Simulation summary

DFT (r2SCAN) gives tetragonal Mg2KInS4 (I-42m) (at the lattice parameters of Mg2AgInS4) (remark: without LO-TO splitting) a top zone-centre optical mode of 397 cm⁻¹.

EAM (force field) gives Ni2Al (Cmc21) (remark: doubtful: it relaxed to a cell whose proportions differ from the given one's by over 8%) a volume of 13 Å^3/atom.

TPSS gives tetragonal Mg2Rh (I4/mcm) a volume of 19 Å^3/atom.

MACE-MPA-0 (machine-learned potential) predicts that rhombohedral Zn7Se6Te (R3m) has a C44 of 20.91 GPa, a Poisson's ratio (Voigt–Reuss–Hill average) of 0.304, a polycrystalline longitudinal sound velocity of 4.103 km/s, an aggregate shear-wave velocity VS of 2.175 km/s and a Debye temperature derived from elastic moduli of 249.0 K.

PET-MAD-S 1.6 (machine-learned potential) predicts that rhombohedral Rb2InBiCl6 (R3) has a formation energy from the elements of -1.6 eV/atom.

DFT (r2SCAN) gives monoclinic ordered TaZr0.75Ti0.25Si (C2/m) a formation energy from the elements of -0.4 eV/atom.

DFT (r2SCAN) predicts that rhombohedral LuZnPO (R-3m) (uniaxial [1-100] strain of -0.8%) has a theoretical band gap of 1.3 eV.

hybrid DFT (HSE06) predicts that Co2NiAl3 (P4/mmm) has an electronic density of states near the Fermi level (within about 0.2 eV) of 0.352 states/eV per atom.

DFT (PBEsol) gives hexagonal Mg4IrCuSn2 (P-6m2) a frequency of the lowest Γ-point optical mode (negative values denote imaginary frequencies) of 61.72 cm⁻¹.

hybrid DFT (HSE06) gives trigonal Mg2CdZn3O6 (P3m1) a theoretical band gap of 3.0 eV.

optB88-vdW gives orthorhombic Ga5N4Sb (Imm2) (at the lattice parameters of Ga5N4As) an electronic density of states near the Fermi level (within about 0.2 eV) of 0.128 states/eV per atom.

DFT (r2SCAN) predicts that monoclinic Ir2Cu5 (C2/m) has a mass density of 13.42 g cm⁻³, a mean nearest-neighbour distance of 2.543 Å, a unit-cell parameter a of 8.279 Å, a b of 3.699 Å, a cell length c of 5.722 Å and a β (conventional cell) of 97.24 °.

DFT (PBEsol) predicts that trigonal KLiCdO2 (P3m1) has a hole effective mass (harmonic mean over directions) of 0.931 m0, a G_VRH of 32.88 GPa, an E_VRH of 84.19 GPa, a C11 of 100.6 GPa and a C12 of 39.52 GPa.

hybrid DFT (HSE06) predicts that Ti2Bi5O12 (C2/m) has an electronic density of states near the Fermi level (within about 0.4 eV) of 0.129 states/eV per atom.

SevenNet-l3i5 (machine-learned potential) predicts that rhombohedral SrMgGa2 (R3m) (remark: without LO-TO splitting) has a top zone-centre optical mode of 182 cm⁻¹.

DFT (r2SCAN) predicts that monoclinic CaY4Se7 (Cm) has a hole effective mass (harmonic mean over directions) of 0.555 m0, a G_VRH of 29.01 GPa, an E_VRH of 75.31 GPa, a Poisson's ratio (Voigt–Reuss–Hill average) of 0.298 and a polycrystalline longitudinal sound velocity of 4.497 km/s.